DFT results

[r2SCAN+rVV10] trigonal Ga₂B₂N₃As (P3m1, trigonal): volume = 12.7 Å³/atom
[r2SCAN] monoclinic TaNb₂Co₂Al₇ intermetallic (Cm, monoclinic), -0.75% strain applied along the [010] axis: volume = 14.8 Å³/atom
[r2SCAN] tetragonal GeSiO₄ (I4₁md, tetragonal), biaxially strained by +1.5% in the (001) plane: static dielectric constant = 14.7
[PBEsol] orthorhombic ZrPd₆Ga intermetallic (Amm2, orthorhombic), biaxially strained by +1% in the (001) plane: density of states within about 0.4 eV of the Fermi level = 0.497 states/eV per atom, energy relative to the unstrained cell = 2.853 meV/atom, mean in-plane stress, positive in tension = 2.989 GPa
[HSE06@PBE] orthorhombic MgSnCSe (Pmm2, orthorhombic): calculated band gap = 1.04 eV
[r2SCAN] MoSi2-type Cr₂Al, +1% strain applied along the [001] axis: mean transverse strain = -0.250 %
[HSE06] SnGeSeTe (R3m), +2% biaxial strain in the (10-10) plane, other dimensions held: calculated smallest direct gap = 0.769 eV, energy relative to the unstrained cell = 4.964 meV/atom, mean in-plane stress, positive in tension = 1.491 GPa
[PET-OMat-S (machine-learned potential)] YScTl2Se4 (P2/m) (remark: without LO-TO splitting): highest zone-center phonon frequency = 221 cm-1
[LDA (VWN)] tetragonal PtNi₄ intermetallic (I4/mmm, tetragonal), non-spin-polarized: density of states within about 0.4 eV of the Fermi level = 2.135 states/eV per atom
[MACE-MPA-0 (machine-learned potential)] rhombohedral Rb₂KCu₃Bi₂ intermetallic (R3̄m, rhombohedral): lowest optical phonon at the zone centre (negative if imaginary) = -68.87 cm⁻¹
[PBEsol] La4InSnGe4 (P4/m): volume = 25.4 Å³/atom
[HSE06] orthorhombic Nb₃B₄ (niobium boride) (Immm, orthorhombic), biaxially strained by -1% in the (100) plane: calculated band gap = 0.00 eV; vs experiment: unstrained Nb3B4 (Immm): band gap = 0 eV (metallic, no gap)
[HSE06] hexagonal CsGdO₂ (cesium gadolinium oxide) (P6₃/mmc, hexagonal): net magnetic moment = 1.75 μB/atom
[GW (G0W0@PBE)] C22H24O4 (P-1): calculated smallest direct gap = 4.540 eV
[PET-MAD-S 1.6 (machine-learned potential)] rhombohedral K₃RbZnP₂ (potassium rubidium zinc phosphide) (R3m, rhombohedral): formation energy = -0.53 eV/atom
[HSE06+D3(BJ)] trigonal BSe (P3̄m1, trigonal): onset of strong absorption (10 per μm) = 4.220 eV, reflectance at 589 nm = 20.58 %, refractive index at 589 nm = 2.660, extinction coefficient at 589 nm = 0.000, refractive index at 193 nm = 4.036, extinction coefficient at 193 nm = 1.631
[PBEsol+D3(BJ)] triclinic C₁₆H₁₀ZnN₄O₂ (P1̄, triclinic), at a pressure of 1 GPa: calculated smallest direct gap = 2.395 eV
[OFR2] monoclinic Mn₂GeCl₆ (C2/m, monoclinic), udud magnetic order: largest spin moment on one atom = 4.485 μB, energy relative to the parallel start = -2.693 meV per Mn atom
[HSE06] monoclinic SrTiAs₂O₈ (C2/c, monoclinic): calculated band gap = 4.34 eV
[PBEsol] cubic CrNi₂Sn intermetallic (Pm3̄m, cubic) (remark: not the ground state): net magnetic moment = 0.60 μB/atom
[HSE06] monoclinic Pb₂CdZnSe₄ (lead cadmium zinc selenide) (Pm, monoclinic), at a pressure of 0.5 GPa: lattice constant a = 6.576 Å, lattice constant b = 4.197 Å, lattice constant c = 9.113 Å, density = 5.996 g/cm³, mean distance to the nearest neighbour = 2.607 Å, shortest distance from Zn to its first shell of neighbours = 2.481 Å
[HSE06] monoclinic ZrNb₄ intermetallic (C2/m, monoclinic): density of states within about 0.2 eV of the Fermi level = 1.203 states/eV per atom
[vdW-DF2] HfSSe (C2/m): mean electron effective mass = 0.55 m_e
[WC] orthorhombic MgCd₂ZnTe₄ (magnesium cadmium zinc telluride) (Pmm2, orthorhombic): formation energy = -0.49 eV/atom